Compound & System & Functional & Remark & Result \\
\hline
gaseous OsCp & name: (cyclopentadienyl)osmium & ωB97X-D3(BJ) & a structure keeps a stray imaginary mode & Os-C distance (center to ligand) 2.120 Å \\
gaseous OsCp2 & name: bis(cyclopentadienyl)osmium & ωB97X-D3(BJ) & - & Os-C distance (center to ligand) 2.184 Å; Cp-Os-Cp angle 180 degrees \\